DFT results

When Li2 O3 Ti1 (space group C2/c, #15) is calculated with DD-r²SCANH, the calculated band gap is 4.8 eV.
When LiGa2IBr6 (space group C2) is calculated with r²SCAN+rVV10, the calculated band gap is 3.6 eV.
We ran r²SCAN on LaMnGa3 (space group P4/nmm) and found that its calculated band gap is 0.0 eV.
We ran HSE on Bi1 Li1 Te2 (space group I41/amd, #141) and found that its calculated band gap is 0.6 eV.